Simulation summary

Crystal; Space group; Case; Method; Result
2H-molybdenum(IV) selenide; P6_3/mmc; -; PBEsol, with HSE06's band energies; "acoustic phonon contribution to electron resistivity (to the nearest 5%) 15 %; electron transport lifetime τ_tr 53 fs; mobility of electrons along the most favourable axis, calculated with full matrix elements 170 cm2/V·s; thermopower magnitude at an electron density of 10¹⁸ cm⁻³ from the same model 510 μV K⁻¹; HSE06 electron DOS effective mass 2.01 m_e; μ_n in the basal plane of a hexagonal, trigonal or tetragonal structure 150 cm2/V·s"
ordered Cd0.25Zn0.75Te; I-42m; carriers: electrons; PBEsol, with HSE06's band energies; "acoustic phonon contribution to electron resistivity (to the nearest 5%) 5 %; HSE06 electron DOS effective mass 0.11 m_e"
aluminium monotelluride; P6_3/mmc; carriers: electrons; PBEsol, with HSE06's band energies; "acoustic phonon contribution to electron resistivity (to the nearest 5%) 25 %; HSE06 electron DOS effective mass 1.60 m_e"
ordered Ge0.125Si0.875C; C2; -; PBEsol, with HSE06's band energies; "acoustic phonon contribution to electron resistivity (to the nearest 5%) 25 %; electron transport lifetime τ_tr 340 fs; mobility of electrons along the most favourable axis, calculated with full matrix elements 2300 cm2/V·s; thermopower magnitude at an electron density of 10¹⁸ cm⁻³ from the same model 390 μV K⁻¹; HSE06 electron DOS effective mass 0.57 m_e; momentum scattering time of holes 92 fs"
ErTeI; Pmmn; -; PBEsol, with HSE06's band energies; "acoustic phonon contribution to electron resistivity (to the nearest 5%) 5 %; electron transport lifetime τ_tr 8 fs; mobility of electrons along the most favourable axis, calculated with full matrix elements 27 cm2/V·s; thermopower magnitude at an electron density of 10¹⁸ cm⁻³ from the same model 510 μV K⁻¹; HSE06 electron DOS effective mass 1.21 m_e; electron weighted mobility μ_w (mobility × DOS mass^(3/2)) 29 cm2/V·s"
Zn4GeO6; P3; carriers: electrons; PBEsol, with HSE06's band energies; "acoustic phonon contribution to electron resistivity (to the nearest 5%) 5 %; HSE06 electron DOS effective mass 0.31 m_e"
CuCdZnAlTe4; I-4; -; PBEsol, with HSE06's band energies; "acoustic phonon contribution to electron resistivity (to the nearest 5%) 5 %; electron transport lifetime τ_tr 110 fs; mobility of electrons along the most favourable axis, calculated with full matrix elements 1400 cm2/V·s; thermopower magnitude at an electron density of 10¹⁸ cm⁻³ from the same model 210 μV K⁻¹; HSE06 electron DOS effective mass 0.13 m_e; μ_n in the basal plane of a hexagonal, trigonal or tetragonal structure 1400 cm2/V·s"
copper aluminium disulphide; P-42c; -; PBEsol, with HSE06's band energies; "acoustic phonon contribution to electron resistivity (to the nearest 5%) 5 %; electron transport lifetime τ_tr 91 fs; mobility of electrons along the most favourable axis, calculated with full matrix elements 600 cm2/V·s; thermopower magnitude at an electron density of 10¹⁸ cm⁻³ from the same model 270 μV K⁻¹; HSE06 electron DOS effective mass 0.26 m_e; μ_n in the basal plane of a hexagonal, trigonal or tetragonal structure 600 cm2/V·s"